Calculated properties

Compound, Space group, System, Theory, Remark, Result
α-quartz SiO2, P3_221, "pair made of zirconium replacing silicon and sulfur replacing oxygen, total magnetic moment 0 μB for q = +2 and 1 μB for q = +1, metastable configuration at q = +2", HISS, it has rearranged away from the named sites; a lower electronic state was found; such values missed their lab check, vertical emission energy if radiative (electron capture at charge +2) 3.63 eV; vertical photoionization energy (hole release from charge +2) 5.34 eV
the aqueous equilibrium [Ge(C2O4)2(OH)2]²⁻ + C2H2O4 ⇌ [Ge(C2O4)3]²⁻ + 2 H2O, -, "ligand, in any protonation state: oxalate", ωB97M-V/SMD//B3LYP-D4 with 12 explicit outer waters, "not checked against measurements, and ωB97M-V/SMD's mean absolute error on binding constants is 2.5 log units", log10 of the equilibrium constant at 25 °C 1.8; standard Gibbs energy of reaction at 25 °C -10.3 kJ/mol
polar orthorhombic (Pca21) ZrO2 with Gd on 12.5% of the cation sites and compensating vacancies on 3.12% of the O sites, -, "clamped to the polar phase's (001) plane at -2% biaxial strain, in its own lowest orientation, one quasi-random Zr28Gd4O62 cell", r2SCAN meta-GGA, not checked against measurements, shortest edge of the pseudocubic cell 5.019 Å; middle edge of the pseudocubic cell 5.203 Å; longest edge of the pseudocubic cell 5.347 Å
the third transition state in the aqueous cleavage of the Si-O bond of SiF3-OSiH3 (a cluster model of SiO2) by F⁻, -, "6 further explicit waters, etchant at 1 mol/L, associative path; at this point: H transfer", B3LYP-D4/C-PCM, -, Si-O distance (bond to the leaving group) 1.765 Å; magnitude of the imaginary frequency 422 cm-1
monoclinic HfO2, -, "pair made of a vacant oxygen site and strontium replacing hafnium, at the O site with 3 Hf neighbors (average distance 2.08 Å), spin moment 1 μB in the -1 charge state and 0 μB in the -2 charge state", HISS, the host also self-traps holes; such values missed their lab check, emission width at 0 K (hole capture at charge -2) 0.50 eV
originally bare ZrN(100) in which 2.4 N per nm² were replaced by 2 O apiece, -, "removal of one surface atom as ZrO2(g), A = 0.84 nm² per surface cell", rev-vdW-DF2//r2SCAN+rVV10, "not checked against measurements; a rebuilt layer, which a real surface needn't reach; an upper bound", "removal energy (at the easiest site found, with any ligands taken from the surface) 6.46 eV"
wurtzite GaN co-doped with Be (4.17% of cation sites) and Ti (4.17% of cation sites), -, "0 GPa, one Ga44Be2Ti2N48 quasirandom supercell, spatially uniform +P to −P switching through P6_3/mmc", DFT (PBEsol), the same calculation in r2SCAN+rVV10 missed its lab check; real films switch at far lower fields, intrinsic coercive field from the path's steepest slope (forward) 34.5 MV/cm; intrinsic coercive field from the path's steepest slope (backward) 33.7 MV/cm
clean rutile TiO2(110) slab, -, "ordered monolayer of the phosphonic acid C11H25O4P (R-PO(OH)2 → RPO3H* + H*, R = 11-hydroxyundecyl, H* on a surface anion), Γ = 5.23 molecules nm⁻², 2/cell", rev-vdW-DF2, "this kind of calculation missed its lab check; sensitive to the slab's thickness; such changes were mostly too negative; not every molecule is bonded to the surface; protons moved, so the layer isn't quite the equation's product", "change in work function on coating (the step in the vacuum level, with no band bending) -0.24 eV"
reaction MoCp2Cl2* + H* → MoCpCl2* + CpH* on Mo(110), -, -, optB88-vdW//rev-vdW-DF2, "the same calculation in rev-vdW-DF2 missed its lab check; the barrier may be far too high, as the path may not begin at the reactant's lowest pose; only an estimate, as no saddle converged; further bonds break past the saddle", activation barrier from the separately adsorbed reactants 0.96 eV
O vacancy plus F close to the interface between monoclinic-phase HfO2(001) and amorphous SiO2, -, "distance to interface 1 = 0.2 Å, in m-HfO2", HISS, one site in one model; the defect moves or rebonds away from this site; includes a wider rearrangement of the stack; its depth differs with its charge; the same calculation in HSE06 missed its lab check, transition level above valence band of monoclinic HfO2 (+1/-1) 5.09 eV
gaseous SiMeF3, -, name: trifluoro(methyl)silane, binary-encounter-Bethe (BEB) theory on G0W0 levels//ωB97X-D3(BJ), not checked against measurements, "electron-impact ionization rate coefficient (Maxwellian electrons, kT = 2 eV) 2.6e-17 m³/s; electron-impact ionization rate coefficient (Maxwellian electrons, kT = 3 eV) 4.3e-16 m³/s; electron-impact ionization rate coefficient (Maxwellian electrons, kT = 5 eV) 4.8e-15 m³/s; electron-impact ionization rate coefficient (Maxwellian electrons, kT = 10 eV) 3.8e-14 m³/s"
Si(100)-(2×1)-H phase with all dimers doubly occupied as H–Si–Si–H, -, "band of the C-H stretch of CH bonded to two C (4 modes per cell) at the reacting site after the step Si-H* + CoCp2 → Si-C5H5* + CoH(C5H5), A_cell = 1.2 nm²", DFT (PBEsol), the product may have lower forms, mean length of the stretching bonds 1.093 Å
second intermediate in the aqueous cleavage of the Si-N bond of Si(NH2)(OH)2-NHSiH3 (a cluster model of silicon nitride) by F⁻ with NH4⁺, -, "3 further explicit waters, etchant at 1 mol/L, its parts already together, associative path; at this point: adduct", B3LYP-D4/C-PCM, -, Si-N distance (bond to the leaving group) 2.005 Å; Si-F distance (new bond) 1.712 Å; angle between the new bond and the bond to the leaving group 178 degrees
gaseous W(O)Et3, -, name: triethyloxotungsten, ωB97M-V//ωB97X-D3(BJ), not checked against measurements, adiabatic ionization energy 6.31 eV
wurtzite GaN, P63mc, "Al on Ga's site next to a vacancy of N, net spin 0 μB at charge +3 and 1 μB at charge +2", HSE06 hybrid DFT, one charge is never the lowest (negative U); the pair isn't bound at some charges, transition level above valence band (+3/+2) 0.63 eV; transition level below conduction band (+3/+2) 2.58 eV
GeO2 glass, -, "one H2O molecule, saddle-point configuration at one amorphous cell's bottleneck, nearest atom 2.01 Å from the bottleneck center in the gas-free matrix, minimum penetrant–matrix distance H–O 1.93 Å", r2SCAN+rVV10, "a learned potential made the glass; one of the path's saddles is unconfirmed, so the barrier may be too low; a lower path may be missing", Bader charge of the molecule 0.04 e; longest bond length in the molecule 0.972 Å; largest displacement of an atom of the glass 0.81 Å; strain energy of the glass 0.56 eV
gaseous MoCl5(AsH3), -, name: (arsine)pentachloromolybdenum, G0W0@ωB97X-D3(BJ)//ωB97X-D3(BJ), not checked against measurements, "binding energy of occupied level 1 (counted from the highest, with levels of like energy grouped) 9.1 eV; binding energy of occupied level 2 (counted from the highest, with levels of like energy grouped) 10.3 eV; binding energy of occupied level 3 (counted from the highest, with levels of like energy grouped) 10.4 eV; binding energy of occupied level 4 (counted from the highest, with levels of like energy grouped) 10.7 eV; binding energy of occupied level 5 (counted from the highest, with levels of like energy grouped) 11.2 eV; binding energy of occupied level 6 (counted from the highest, with levels of like energy grouped) 11.4 eV"
"rs-BaO (16-f.u. supercell, 1 Ba replaced with Mg)", -, "R3m symmetry, cell clamped at its zero-stress size and shape, pseudocubic a ≤ b ≤ c, single domain, T = 0 K", r2SCAN+rVV10 with PBEsol's Born charges and ε∞, "this method missed its lab check; the cell is polar, so this may be a frozen ferroelectric's response", mean static permittivity 34.9; static permittivity along a 34.9; static permittivity along b 34.9; static permittivity along c 34.9
"Ge(111), with one H on each top Ge atom, after adsorbing 1.6 HCl per nm²", -, 1.25 nm² cell, HSE06//r2SCAN+rVV10, "a rebuilt layer, which a real surface needn't reach; r2SCAN+rVV10 missed its lab check on level shifts", shift of the vacuum level from the unmodified surface (against the potential deep in the slab) 0.75 eV
amorphous In-Ga-Zn oxide (In:Ga:Zn = 5:1:3), -, "O atom (bonded to 1 In and 2 Zn; to 2 In and 2 Zn without the defect; 2.46 Å from the defect) at an O vacancy with one H 2.4 Å away (charge -1; as H on metal; the missing O was bonded to 2 In, 1 Ga and 1 Zn; the metals nearest to the vacant site are In at 1.5 Å, In at 1.8 Å, Zn at 2.6 Å, Ga at 2.9 Å and Zn at 3.7 Å)", LAK on r2SCAN geometries, "such values missed their lab check; a learned potential made the glass; it may ionize in a larger cell; metals trap two of the electrons, and in HSE06 such forms are almost never as stable as charge +1", quadrupole coupling C_Q of ¹⁷O 3.14 MHz
Co, Fm-3m, "solute element Ag at the (111)-oriented free surface, (332) vicinal, no reconstruction, step B (close-packed, triangular microfacet), 11.3 Å terraces, 1 Ag/7.3 Å of step, vs. first-layer Ag_Co at mid-terrace", r2SCAN+rVV10 on rescaled PBEsol geometries, not checked against measurements, "site energy (in place of a step-edge Co atom) -0.63 eV; site energy (in place of a top-layer Co atom at the step's foot) 0.78 eV; site energy (attached to the step as an adatom, with the extra Co atom at the bulk's energy) -0.56 eV; site energy (as an adatom on the terrace, with the extra Co atom at the bulk's energy) -0.14 eV"
one F atom on defective freestanding ML 1H-WSe2 (single Se vacancy in the top plane), -, site reached on approach from above, rev-vdW-DF2 on r2SCAN+rVV10 geometries, -, net spin moment 1 μB
one copper adatom on a 1×1 commensurate ruthenium overlayer two atomic layers thick on Pt(111), -, -, r2SCAN+rVV10, the added element's arrangement is assumed, distance to the nearest Ru atom (at its lowest site) 2.49 Å; height above the clean surface's outermost atom (at its lowest site) 1.83 Å; Bader charge (at its lowest site) 0.01 e; magnitude of its Hirshfeld spin moment (at its lowest site) 0.00 μB; energy in the hcp hollow less that in the fcc hollow -0.079 eV
O vacancy with added H near the amorphous Al2O3/amorphous SiO2 interface, -, 0.5 Å into the a-SiO2 from interface 1, HSE06 hybrid DFT, one site in one model; the passivant doesn't stay bonded at the defect; its depth differs with its charge, "net spin moment (charge state +3) 0.00 μB; length of the H atom's shortest bond, to O (charge state +3) 0.965 Å; intrinsic atomic orbital (IAO) charge of the H atom (charge state +3) 0.44 e"